DFT results

Q: What does MS1 give for the point defect Li_Ag (site 4 of 5) in Ag5Al3 (R3m, #160) (1 out of 20) (remark: doubtful: it includes the strain energy of another functional's geometry)?
A: The substitutional energy is -0.4 eV.